Calculated properties

Compound  Symmetry  Theory  Result
H6Li2MnNa  R3  DFT-r2SCAN  effective density of valence states at 300 K 2.1e+20 per cm³; distance to the next valence band of its spin 2.63 eV; distance to the valence top of the other spin 1.29 eV
NbCr2P  Cmcm  DFT-r2SCAN  nearest neighbours (Cr–P) 2.38 Å; nearest neighbours (Nb–P) 2.59 Å
Cu2P3Sc2  C2/m  DFT-r2SCAN  states at the Fermi level 0.083 per eV per atom
TlHCl2  I4/mcm  r2SCAN+rVV10  mean Bader charge (Tl) 0.76 e; mean Bader charge (H) 0.43 e; mean Bader charge (Cl) -0.59 e
Co2InU2  P4/mbm  DFT-r2SCAN  states at the Fermi level 1.20 per eV per atom
MgTe2Tl2  Ibam  DFT-HSE06  calculated band gap 1.74 eV
Ba4NbO12Pd3  R-3m  DFT-r2SCAN  log moment slope with log volume 0.20; hydrostatic bulk modulus 122 GPa
PPdSm  P6_3/mmc  DFT-r2SCAN  reflectance (450 nm) 35 %; reflectance (550 nm) 47 %; reflectance (633 nm) 47 %; reflectance (650 nm) 46 %